Calculated properties

Formula & Symmetry & Case & Theory & Remark & Surface energy per unit area [J m⁻²] \\
\hline
Ca5Sm2Rh & R-3m & (0001) surface & DFT-PBEsol & - & 0.49 \\
Cs$_{2}$InAsTe & Ima2 & (031)-oriented surface & r²SCAN+rVV10 & - & 0.24 \\
Ca$_{4}$Gd$_{4}$Ti$_{4}$Ta$_{3}$NbO$_{28}$ & P2/m & (101)-oriented surface & DFT (r2SCAN) & may be polar & 1.43 \\
CaMg2P2 & P-3m1 & (01-11) surface & DFT (r2SCAN) & - & 0.67 \\
epsilon-bismuth trioxide & Pccn & (120)-oriented surface & DFT (r2SCAN) & - & 0.32 \\
AgCuAl$_{2}$S$_{4}$ & I$\bar{4}$2m & (001)-oriented surface & DFT (r2SCAN) & - & 0.62 \\
SeO$_{2}$ (selenious anhydride) & P4$_{1}$2$_{1}$2 & (100)-oriented surface & r²SCAN+rVV10 & perhaps lowered by a distortion & 0.24 \\
Sr2BiF2 & I4/mmm & (102) surface & r²SCAN+rVV10 & - & 0.66 \\